Simulation summary

Y5Ge3O [P6_3/mcm], Sc substitutional on Y (Sc_Y) (8-fold site), substituted fraction x = 1/20; DFT-PBEsol; substitution energy: -0.1 eV